{"formula": "V3MoB4", "sg": "Pm", "xc": "optB88-vdW", "remark": "doubtful: it includes the strain energy of another functional's geometry", "energy of formation [eV/atom]": -0.73}
{"formula": "In2Sc3Y2N7", "sg": "R3m", "case": "Lu on the Sc site (site 3 of 3), 1 in 9", "xc": "optB88-vdW", "remark": "doubtful: it includes the strain energy of another functional's geometry", "substitution energy [eV]": 0.16}
{"formula": "Al5GaN3P3", "sg": "P3m1", "case": "Sn on the P site (next to 4 Al), 1 in 12", "xc": "SevenNet-0+D3(BJ) (machine-learned potential)", "substitution energy [eV]": 1.94}
{"formula": "A15 V3As", "xc": "mBEEF", "density of states within about 0.4 eV of the Fermi level [states/eV per atom]": 0.714}
{"formula": "(11-20) Sr3SSe2 surface", "sg": "P-3m1", "case": "10.8 Å film", "xc": "HSE", "theoretical band gap [eV]": 2.61}
{"formula": "Au", "sg": "Fm-3m", "case": "Li on a lattice site, 1 in 27", "xc": "SOGGA", "remark": "doubtful", "density of states within about 0.4 eV of the Fermi level [states/eV per atom]": 0.290}
{"formula": "Sn5AlMn6Zr", "sg": "P-6m2", "xc": "r²SCAN", "density of states within about 0.4 eV of the Fermi level [states/eV per atom]": 0.643, "spin polarisation near the Fermi level [%]": -41.06, "largest spin moment on one atom [μB]": 3.623}
{"formula": "kesterite-type SnZnCu2S4", "case": "Si on the Sn site, 1 in 5", "xc": "HSE", "theoretical widest gap near the Fermi level [eV]": 1.624, "theoretical gap between filled and empty levels [eV]": 1.624}